DFT results

| Crystal | Space group | System | Functional | Remark | Result |
|---|---|---|---|---|---|
| aqueous cleavage of the Si-Cl bond of Si(OSiH3)2(OH)-Cl (a cluster model of SiO2 with leftover Cl) by water | - | neat H₂O, associative path, 3 added explicit H₂O | ωB97M-V/C-PCM//B3LYP-D4 | this method missed its lab check | Gibbs energy of the reactant complex relative to the separated reactants (25 °C) 16.2 kJ/mol; Gibbs energy of the first transition state relative to the separated reactants (Si-O forms, 25 °C) 43.6 kJ/mol; Gibbs energy of the intermediate relative to the separated reactants (adduct, 25 °C) 27.7 kJ/mol; Gibbs energy of the second transition state relative to the separated reactants (Si-Cl breaks and 2 H transfers, 25 °C) 26.4 kJ/mol; Gibbs energy of the product complex relative to the separated reactants (25 °C) -18.9 kJ/mol |
| (312) twin boundary in θ-CuAl2 | - | - | r2SCAN | - | radius of the largest interstitial hole, to the nearest nucleus 1.99 Å |
| metathesis reaction MoCl4 + Si2H6 → MoHCl3 + SiH3SiH2Cl in the gas phase | - | - | ωB97X-D3(BJ) | - | Mo-H distance (new bond in the first product) 1.65 Å; Mo-H Mayer bond order (new bond in the first product) 0.98; Hirshfeld charge on the Mo in the first product 0.57 e; Si-Cl distance (new bond in the second product) 2.06 Å; Si-Cl Mayer bond order (new bond in the second product) 1.11; Hirshfeld charge on the Si at the reaction site in the second product 0.25 e |
| a Si dangling bond (backed by one Ge, one O and one Si) with added O near the interface of HfO2/SiO2 on Si0.75Ge0.25(001) strained to Si | - | 0.6 Å into the Si0.75Ge0.25 from interface 1, the upper (001) face of Si0.75Ge0.25 against SiO2 | r2SCAN | one site in one model; shallow levels aren't counted; a lower structure may be missing; the passivant also bonds to other atoms; the defect moves or rebonds away from this site | stable charge with the Fermi level at the VBM of Si0.75Ge0.25 1 e; stable charge with the Fermi level at the CBM of Si0.75Ge0.25 -1 e |
| amorphous SiO2 with 4.1 OH per 100 Å² of surface | - | bis(ethylbenzene)molybdenum adsorbed on a full inhibitor layer of (dimethylamino)trimethylsilane (bound by SiMe3(NMe2) + H* → SiC3H9* + C2H7N; 2.8 per nm²), surface cell area 1.45 nm², p = 10 Pa | transition-state theory on optB88-vdW//r2SCAN+rVV10 | not checked against measurements; one patch of a glass that a learned potential made; the slab has a lower form; with estimated vibrations | log10 of the equilibrium fractional coverage by the intact molecule, ignoring reactions (250 °C) -6.0 |
| polar orthorhombic HfO2 doped with 6.25% La (cation-site basis) with both compensating (1.56%) and uncompensated (1.56%) vacancies on the O sites | - | fully relaxed Hf30La2O62 supercell, one special quasi-random structure | PBEsol | not checked against measurements; the gap is narrow, which makes responses unsure | mean static permittivity (at fixed strain) 24.9; mean optical permittivity 6.11; static permittivity along the long axis a (at fixed strain) 22.2; static permittivity along b (at fixed strain) 27.3; static permittivity along the polar axis c (at fixed strain) 25.4 |
| β-Ga2O3 (space group C2/m) doped with 3.2×10²¹ cm⁻³ Sb (8.33% substitution on the Ga sublattice) | - | charge-neutral periodic doping, site bonded to 6 oxygen atoms, cell fixed to the undoped r2SCAN lattice, dopant site symmetry m, no spin-orbit interaction | TASK on r2SCAN geometries | not checked against measurements | calculated band gap of the undoped host 4.060 eV; calculated gap between the doped cell's filled and empty bands (at the sampled k-points) 2.185 eV |
| (Mg, Zr)-codoped w-GaN with Mg on 16.7% and Zr on 16.7% of cation sites | - | fully relaxed, single Ga32Mg8Zr8N48 SQS, single domain | LDA | not checked against measurements | elastic constant C11 282 GPa; elastic constant C12 135 GPa; elastic constant C13 115 GPa; elastic constant C33 241 GPa; elastic constant C44 75 GPa |
| a free-standing (011) film of 8 cation layers cut from polar orthorhombic (Pca21) HfO2 | - | polar axis c, at +3% biaxial strain, with 1 × (OH⁻ added on the positive face and H⁺ added on the negative face) per 39 Å² cell | one-shot HSE06 on r2SCAN+rVV10 orbitals and geometries | this method missed its lab check; sensitive to the arrangement of H; the k-mesh can miss a band edge | ionisation energy (from the bulk band edge, polarization's positive face) 8.34 eV; ionisation energy (from the bulk band edge, polarization's negative face) 6.53 eV |
| single molybdenum adatom on W(110) whose surface layer is a quarter Ge | - | - | r2SCAN+rVV10 | the added element's arrangement is assumed | distance to the nearest W atom (at the easiest hop's saddle) 2.30 Å; height above the clean surface's outermost atom (at the easiest hop's saddle) 1.43 Å; Bader charge (at the easiest hop's saddle) 0.09 e; magnitude of its Hirshfeld spin moment (at the easiest hop's saddle) 0.47 μB |
| gaseous RhCl(PF3) | - | name: chloro(trifluorophosphine)rhodium | CCSD(T)//ωB97X-D3(BJ) | not checked against measurements | anion vertical detachment energy 3.55 eV |
| H atom elimination from SiHBrI2 upon gas-phase electron capture to leave the SiBrI2⁻ anion | - | - | r2SCAN-D4//ωB97X-D3(BJ) | not checked against measurements | thermochemical threshold energy at 0 K 0.37 eV |
| initially clean amorphous InGaZnO4 with 3.4 O atoms per nm² each replaced by 2 F | - | removal of one surface atom as ZnF2(g), surface area of 1.16 nm² per cell | r2SCAN+rVV10 | not checked against measurements; a rebuilt layer, which a real surface needn't reach; an upper bound; one patch of a glass that a learned potential made | removal energy (at the easiest site found, with any ligands taken from the surface) 4.00 eV |
| monoclinic zirconia | P21/c | N incorporated on the O sublattice next to a missing O atom, charge 0, spin 1/2, on the O site with 4 Zr at a mean 2.21 Å and the O site with 3 Zr at a mean 2.09 Å, about C1 symmetry, nucleus: N with 4 Zr at 2.09 to 2.24 Å, part of the defect, 4.41 Å from the atom with the most spin | DD-PBE0 on HSE06 geometries | - | isotropic ¹⁴N hyperfine coupling a 0.86 MHz; axial ¹⁴N hyperfine coupling b (A∥ = a + 2b) 1.50 MHz; quadrupole coupling eQVzz/h of ¹⁴N -0.62 MHz; net spin on the atom (in its Voronoi cell) 0.052 electrons |
| bare C54-TiSi2(001) | - | surface Ti atom (bonded to 7 Si, and to Cl of the adsorbate; 0.1 Å above the adsorbate-free surface's top heavy atom) beside reacted AlCl3 (inserted into a surface bond), coverage 0.64 per nm² | r2SCAN+rVV10 | the thin slab distorts; the surface is metastable, as it has a lower form; other products may be lower | shortest bond length Ti-Si 2.56 Å; longest bond length Ti-Si 2.86 Å; bond length Ti-Cl (to the adsorbate) 2.51 Å |
| amorphous In-Ga-Zn-O (In:Ga:Zn = 5:1:6) | - | H atom (neighbours Zn at 1.68 Å (which has 4 O), Zn at 1.99 Å (4 O); nearest O at 2.35 and 2.55 Å) at interstitial H (charge 0; as H on metal; nearest metals Zn at 1.7 Å, Zn at 2.0 Å, Zn at 2.5 Å, In at 2.6 Å and Zn at 3.0 Å) | HSE06 on r2SCAN geometries | a learned potential made the glass; the structure isn't a minimum in HSE06; this form is never the stable one in HSE06 | isotropic ¹H hyperfine coupling 744 MHz; principal ¹H hyperfine value (smallest in size) 742 MHz; principal ¹H hyperfine value (middle in size) 744 MHz; principal ¹H hyperfine value (largest in size) 746 MHz |